Calculated properties

Within PET-OMat-S (machine-learned potential), chalcopyrite BeGeP2 ([001] axis strained uniaxially by -3%) (remark: without LO-TO splitting) is found to have a highest phonon wavenumber at q = 0 (without LO–TO splitting) of 606 cm-1. Ba8Pb2AsP (No. 38) was studied in MACE-MPA-0 (machine-learned potential) (remark: without LO-TO splitting), where its highest phonon wavenumber at q = 0 (without LO–TO splitting) equals 131 cm-1.